DFT results

* Ga3B4P7 (space group I-4m2, #119), at 1.5 gigapascals: PBEsol atomic volume 14.7 Å^3/atom